Computed values

PBEsol + transition-state theory with r2SCAN vibrations gives cobalt monosilicide [P2_13] (stoichiometric crystal) (remark: the same calculation in r2SCAN missed its lab check on diffusion in compounds; the vibrations' electronic state is unsure; a lower path may exist) a base-10 logarithm of the net-transport diffusion coefficient of silicon, as distinct from its tracer value, in cm²/s at 100 °C of -40.2, a base-10 logarithm of the net-transport diffusion coefficient of silicon, as distinct from its tracer value, in cm²/s at 300 °C of -26.4 and a base-10 logarithm of the net-transport diffusion coefficient of silicon, as distinct from its tracer value, in cm²/s at 400 °C of -22.6.